First-principles data

r2SCAN gives In₈CuO₈ [Fm3̄m] a calculated band gap of 0.00 eV.
r2SCAN predicts that ScBiGeTe₄ [Pnma] has a density of 5.89 g/cm³, an energy above competing phases of 66 meV/atom and a cohesive energy of 3.32 eV/atom.
r²SCAN+U gives RaNiO₃ [Cmc2₁] a density of 6.53 g/cm³ and an energy above competing phases of 338 meV/atom.
r2SCAN predicts that Pd₃S(0001) surface [R32] (remark: perhaps lowered by a distortion) has a surface energy of 0.22 J/m2.